Formula  Space group  Case  Theory  Remark  Result
NiRh3  #47  (110) slab, 10.8 Å film  DFT (LDA)  -  workfunction 5.34 eV
BiLa2O2  #139  Mo_Bi, 1 in 5  DFT (r2SCAN)  -  average of the 20 shortest interatomic distances from the doping site 3.851 Å; per-atom volume change ΔV/V0 2.910 %
Cs2Sb  #62  neutral V_Sb (11-fold site), 48-atom cell, Cs-rich  DFT-PBEsol  -  E_form 0.39 eV
Co3RuNi2Ga6  I4mm  -  DFT (r2SCAN)  -  net spin moment 0.07 μB/atom
Ag2SnTe3  Cmc21  (110) surface, 20.2 Å film  GAM  doubtful: it includes the strain energy of another functional's geometry  surface energy per unit area 0.19 J m-2
In2TeSe  #8  free-standing 2D crystal, 4 layers  HISS  doubtful  IP 5.68 eV
Pd13Rh2  #2  Ag_Rh, 1 in 4  DFT (r2SCAN)  doubtful: a missing or small moment may come from starting with too little spin, or none  total magnetization of the cell 0.006 μ_B; largest local magnetic moment (spin contribution) 0.009 μ_B
CoZrC  #189  (10-10) slab, 10.3 Å film  PBEsol+DMFT  -  calculated bandgap 0.00 eV
SrPbSe2  P4/mmm  Sb substituting for Pb, 1 in 8  DFT (r2SCAN)  -  a-axis length 4.407 Å; length of lattice vector c 6.239 Å; average of the 6 shortest interatomic distances from the doping site 3.053 Å; per-atom volume change ΔV/V0 0.146 %
AgAuPd2Sc4  #166  neutral Pd_Au, 32-atom cell  TM  -  density of electronic states g(E) within roughly 0.4 eV on either side of the Fermi level 0.812 states/eV per atom
SrBaSbCl  #160  -  HISS  -  bulk modulus 22 GPa
Al2Co3W  #123  (110) slab, 3.9 Å film  PBEsol+SOC  -  density of electronic states g(E) within roughly 0.2 eV on either side of the Fermi level 1.024 states/eV per atom; largest local magnetic moment (spin contribution) 1.301 μ_B; magnitude of the largest atomic orbital magnetic moment 0.140 μ_B
Zn2ScGe  #123  In_Ge, 1 in 8  DFT (r2SCAN)  -  substitutional energy 0.38 eV
Ni4SrO8  #166  Pt_Ni (site 1 of 2), 1 in 8  DFT (r2SCAN)  -  a-axis length 5.733 Å; length of lattice vector c 17.78 Å; average of the 6 shortest interatomic distances from the doping site 1.985 Å; per-atom volume change ΔV/V0 2.049 %
Ga2In5As7  #8  -  hybrid DFT (HSE06)  -  calculated widest DOS gap near the Fermi level EF 0.350 eV; calculated gap between the highest occupied and lowest unoccupied levels 0.350 eV
AlIn5N3As3  #8  neutral V_In (site 2 of 5), 36-atom cell  DFT-PBEsol  -  density of electronic states g(E) within roughly 0.4 eV on either side of the Fermi level 0.226 states/eV per atom
AlCuIrMg  #216  neutral V_Al, 32-atom cell, from the pure elements  DFT (r2SCAN)  doubtful  E_form 2.94 eV
NbS2H  -  Se substituting for S in a sheet, 1 in 18  DFT-PBEsol  -  substitutional energy 0.26 eV
α-cristobalite GeO2  P41212  Ti substituting for Ge, 1 in 8  DFT (r2SCAN)  -  substitutional energy -4.24 eV
NiPd2VGe2  #11  (001) slab, 7.2 Å film  DFT (r2SCAN)  doubtful  workfunction 4.53 eV
platinum silicide  -  (101) slab, about 8 Å thick, with Ni for the outermost Pt  optB86b-vdW  -  density of electronic states g(E) within roughly 0.2 eV on either side of the Fermi level 0.317 states/eV per atom
GaAl2PAs2  Immm  (100) surface, 5.4 Å film  DFT-PBEsol  -  surface energy per unit area 0.97 J m-2
SnPb5S6  #10  (110) slab, 7.2 Å film  DFT (r2SCAN)  -  electron affinity 3.97 eV
In5Rh6La  #65  -  DFT-PBEsol  without LO-TO splitting  highest-frequency Γ mode without LO–TO splitting 197 1/cm